DFT results

ZnIn2 [Fm-3m] / TM (remark: doubtful) / average DOS within approximately ±0.4 eV of the Fermi level 0.318 states/eV per atom
V4AuSiC2 [P-6m2], neutral silicon on the gold site, 32-atom cell, from the pure elements / r2SCAN+SOC / ΔEf -0.06 eV
In6N5As [Cm], neutral vacancy on the indium sublattice (site 3 of 4), 36-atom cell, from the pure elements / PBEsol (remark: doubtful: a label or description may not fit the structure that was computed) / ΔEf 1.61 eV
Cs3ReO4 [Imm2] / HSE06 / ΔHf -1.61 eV atom⁻¹
Nb3W4Mo [P4mm], (110) surface, 11.2 Å film / r2SCAN / avg. NN distance rNN 2.714 Å / film thickness t from the outermost nuclear positions 9.221 Å / shortest interatomic distance 2.641 Å
La5GaTe8 [I-4], substitutional yttrium impurity at the lanthanum site (site 2 of 2), 1 in 10 / PBEsol / calculated widest DOS gap near the Fermi level EF 0.854 eV / calculated E_LUMO − E_HOMO 0.854 eV
Pb2CdS2Se [P1] / HSE06 / length of lattice vector a 4.259 Å / length of lattice vector b 4.459 Å / c-axis lattice parameter 9.111 Å / calculated density 6.804 g/cm³ / avg. NN distance rNN 2.663 Å / shortest interatomic distance 2.577 Å
V2WSi6 [C222], (001) surface, 6.4 Å film / r2SCAN / WF 4.17 eV
Ba2CuZn [P6_3/mmc], (10-10) surface, 11.6 Å film / HISS / calculated band gap 0.00 eV
TiIr6Rh [Fm-3m], substitutional gold impurity at the rhodium site, 1 in 4 / r2SCAN+rVV10 / ΔE_sub 1.76 eV
Hf2ZrNbN4 [Pmm2] / r2SCAN / length of lattice vector a 3.187 Å / length of lattice vector b 4.514 Å / c-axis lattice parameter 6.406 Å
Ta2Mo2CN [P-3m1], (11-20) surface, 9.3 Å film / HSE06 (remark: doubtful: it includes the strain energy of another functional's geometry) / surface energy σ 2.91 J/m2
BaAgZn2 [R3m], (11-20) surface, 11.2 Å film / PBEsol / average DOS within approximately ±0.2 eV of the Fermi level 0.680 states/eV per atom
Cd5STeSe3 [Cm] / PBEsol / average volume per atom 22.6 Å^3/atom
Rb2LiCrI6, film with its surfaces parallel to the (10-10) planes, about 14 Å thick (on the ordered crystal's own axes), with Br for the outermost I / PBEsol / largest atomic spin magnetic moment 2.935 Bohr magnetons
MgZr12Al3 [P4/mmm], substitutional lead impurity at the aluminum site (site 2 of 2), 1 in 6 / r2SCAN+rVV10 / average DOS within approximately ±0.4 eV of the Fermi level 0.875 states/eV per atom